First-principles data

CHGNet 0.3.0+D3(BJ) (machine-learned potential) gives a sheet of HfSn3Se3S5 (remark: doubtful: the cell and its end members may not have kept one structure) a ΔE_mix vs. isostructural 2D HfSn₃Se₈ and 2D HfSn₃S₈ of 2.270 meV/atom.